Simulation summary

Task: estimate the PBEsol, for the best-conducting or the mean polarisation result for orthorhombic Ca3Ni2Sn7 intermetallic [Cmmm] (wavelength: 555, thickness: 200) (remark: above a zero of ε1 at 2.09 eV that is too damped to count).
Answer: lowest plasmon energy for the most conductive or the average polarisation 13.54 eV